[AM05] Cr3IrN in Pm-3m: total magnetic moment per atom = 0.00 μ_B/atom
[DFT-PBEsol] CuMn3 in Pmmn, -2.25% uniaxial deformation along [001], cell otherwise fixed (remark: doubtful): total magnetic moment per atom = 0.13 μ_B/atom
[DFT-r2SCAN] Mn7Fe in I4/mmm: total magnetic moment per atom = 0.05 μ_B/atom
[DFT-HSE06] Al2CoPt in P1: total magnetic moment per atom = 0.28 μ_B/atom